Calculated properties

At the DFT (r2SCAN) level, Y₆BiP₂S₃ [C2/m] shows a heat of formation of -1.9 eV per atom.
According to DFT (r2SCAN), VPd₅Pt₅ [P1] has a heat of formation of -0.2 eV per atom.
At the r²SCAN+rVV10 level, Fr2MnTiS4 [Fddd] shows a heat of formation of -1.5 eV per atom.
According to r²SCAN+rVV10, C₁₄H₁₃BrF₄N₂O [P-1] has a heat of formation of -0.3 eV per atom.
At the r²SCAN+U+rVV10 level, VO(HPO4)·4H2O [P-1] shows a heat of formation of -1.5 eV per atom.
According to DFT (r2SCAN), SrMgNi₈Sn₄ [I422] has a heat of formation of -0.2 eV per atom.
At the DFT (r2SCAN) level, ordered Hf₀.₅Ti₀.₅Au [P4mm] shows a heat of formation of -0.5 eV per atom.
According to DFT (r2SCAN), Sc₂ZrCo₅B₂ [P4/mbm] has a heat of formation of -0.4 eV per atom.
At the DFT (r2SCAN) level, Ba3Au3O [C2/m] shows a heat of formation of -1.3 eV per atom.
According to DFT (r2SCAN), CaOs2P2 [I4/mmm] has a heat of formation of -0.7 eV per atom.
At the DFT (r2SCAN) level, PdAg₃Zn₆ [P2₁/m] shows a heat of formation of -0.1 eV per atom.
At the DFT (r2SCAN) level, YRhPdSi2 [I-4m2] shows a heat of formation of -1.0 eV per atom.